Calculated properties

When cubic Fe₂Mn [Fd3̄m] is calculated with r2SCAN, the formation energy from the elements is 0.13 eV atom⁻¹.

We ran r2SCAN on tetragonal Al₉Fe₄ [I4/mmm] and found that its formation energy from the elements is -0.20 eV atom⁻¹.

When ReO3-type calcium zirconium hexafluoride is calculated with r2SCAN, the formation energy from the elements is -4.11 eV atom⁻¹.

When trigonal Cr₂SnTe₅ [P3] is calculated with r2SCAN+rVV10, the formation energy from the elements is -0.34 eV atom⁻¹.

When rhombohedral La₈O₂₈Tc₃Ti₅ [R3̄m] is calculated with r2SCAN+U, the formation energy from the elements is -3.29 eV atom⁻¹.

We ran r2SCAN+rVV10 on ZnPtS2 [R-3] and found that its formation energy from the elements is -0.44 eV atom⁻¹.

We ran r2SCAN+rVV10 on hexagonal K₂Pt [P6₃/mmc] and found that its formation energy from the elements is 0.03 eV atom⁻¹.

When monoclinic AgAs₅Si₃ [P2₁/c] is calculated with r2SCAN+rVV10, the formation energy from the elements is -0.04 eV atom⁻¹.

We ran r2SCAN+rVV10 on monoclinic IrSiTe [P2/m] (non-spin-polarized) and found that its formation energy from the elements is -0.45 eV atom⁻¹.

We ran r2SCAN+U on monoclinic Cu₂In₂MnO₁₆V₄ [C2/m] and found that its formation energy from the elements is -1.97 eV atom⁻¹.

We ran r2SCAN+rVV10 on tetragonal Ag₂CdPbTe₄ [I4̄] and found that its formation energy from the elements is -0.17 eV atom⁻¹.

When Ti2P4TeSe11 [P1] is calculated with r2SCANh, the formation energy from the elements is -0.52 eV atom⁻¹.

We ran r2SCAN on monoclinic IrLi₂Se₅Te [P2₁/c] and found that its formation energy from the elements is -0.57 eV atom⁻¹.

When orthorhombic Cu₂OsTeTi₈ [Pmmm] is calculated with HSE06+D3, the formation energy from the elements is -0.30 eV atom⁻¹.

We ran r2SCAN+rVV10 on cubic Cu₃Ge₂Sb₅ [I4̄3m] and found that its formation energy from the elements is 0.30 eV atom⁻¹.

When orthorhombic tungsten(IV) oxide (WO₂) [Pbcn] is calculated with HSE06, the formation energy from the elements is -1.85 eV atom⁻¹. Measurements on WO2 (P21/c) find a formation enthalpy of -137 kcal/mol, or -1.98 eV/atom.